* Cl2 adsorbed on bare GaAs(110), coverage 0.74 per nm², intact: r2SCAN+rVV10 (remark: at best metastable, as a reacted form is lower in r2SCAN+rVV10) surface preparation energy (distortion to the adsorption geometry) 0.14 eV, deformation energy of the adsorbate 0.55 eV, interaction energy of the strained adsorbate and surface in the distortion/interaction analysis -1.39 eV, nonlocal dispersion contribution to the adsorption energy -0.19 eV, change in vibrational zero-point energy (ZPE) due to adsorption 0.01 eV, top harmonic vibrational wavenumber of the adsorbate 262 cm^-1
* monoclinic ZrO₂ [P2₁/c], Ge–Hf complex (GeZr–HfZr), charge -1, spin 1/2, about C1 symmetry, nucleus: Hf with 7 O at 2.04 to 2.27 Å, part of the defect, 3.06 Å from the atom with the most spin: PBEsol on HSE06 geometries (remark: this charge is never the stable one; the isotropic part lacks core polarization) isotropic hyperfine coupling constant of ¹⁷⁷Hf 4.49 MHz, dipolar ¹⁷⁷Hf hyperfine coupling constant T (A∥ = a_iso + 2T) 0.50 MHz
* RhSi [Pnma], vacancy-assisted Nb migration, Rh-site species + V_Rh pair, cell setting with b < a < c: r2SCAN Bader charge on Nb at the saddle point 1.14 e, m_Nb at the TS 0 Bohr magnetons, saddle-point relaxation volume 5.8 Å3, closest Nb-Si contact in the saddle-point configuration 2.51 angstrom, closest Nb-Rh contact in the saddle-point configuration 2.79 angstrom
* H₃O⁺-mediated acid hydrolysis of Si(OH)₃-F at the silicon–fluorine bond in aqueous media, no added explicit waters, c(etchant) = 1 mol dm⁻³, via an associative pathway: ωB97M-V/SMD//B3LYP-D4 (remark: this method missed its lab check; with so few waters the separated reactants lie too high, so the etchant seems too reactive) reactant complex (RC) electronic energy relative to infinitely separated reactants -33.3 kJ mol⁻¹, electronic energy ΔE of transition state 1 (hydrogen transfer and Si–O bond formation) referenced to the free reactants 14.4 kJ mol⁻¹, electronic energy ΔE of the addition intermediate referenced to the free reactants -19.6 kJ mol⁻¹, electronic energy of TS2 (Si-F bond cleavage and H transfer) relative to the separated reactants 106.8 kJ mol⁻¹, electronic energy ΔE of the product complex referenced to the free reactants 52.2 kJ mol⁻¹
* an adlayer of atomic F on Al-terminated D023-ZrAl3(110), 1.47 nm² cell: r2SCAN+rVV10//rev-vdW-DF2 (remark: not checked against measurements; lies above a mixture of thinner and denser layers in rev-vdW-DF2) integral formation energy per adsorbate at 4.1 nm⁻², referred to gaseous F₂ -4.62 eV, integral formation energy per adsorbate at 6.1 nm⁻², referred to gaseous F₂ -4.58 eV
* zinc-blende SiC, Hf at the C position (HfC), uncharged defect, hafnium relaxed away from the ideal site, effectively an interstitial with an adjacent vacancy: r2SCAN + T-matrix (remark: not checked against measurements) lowest frequency of resonant phonon scattering, identified from phase shifts, sharp or broad 3.0 THz
* uncovered (0001) face of cobalt, surface Co atom (bonded to 9 Co, and to C of the adsorbate; 0.2 Å above the adsorbate-free surface's top heavy atom) beside intact adsorbed MgCp2, adsorbed at an areal density of 1.19/nm²: PBEsol ΔSCF on r2SCAN+rVV10 geometries (remark: its lab check passed, but had no case like this; partly dissociated, with a bond stretched by over 18%; at best metastable, as a reacted form is lower; about the mean of a spin-split line) Co 2p3/2 chemical shift referenced to the substrate's own Co 2p3/2 line -0.21 eV
* θ-TaN(0001), with a full layer of NH in the places of the next N, adsorbed product of the step N-H* + Hf(NMe2)4 → N-Hf(NMe2)3* + HNMe2, coverage 1.12 per nm²: r2SCAN on r2SCAN+rVV10 geometries (remark: an idealized termination; the program warned about the relaxation's electronic state; the product may have lower forms) work function after adsorption 3.95 eV